{"formula": "Cs2KRhCl6", "sg": "Fm-3m", "xc": "PBE", "crystal density [g cm⁻³]": 3.27, "E_hull (compound itself excluded from the hull) [meV atom⁻¹]": -30, "cohesive energy (E_coh) [eV per atom]": 3.17}
{"formula": "MgV3Ni2B4", "sg": "Pmmm", "xc": "PBE", "net magnetic moment μ [μB/atom]": 0.00}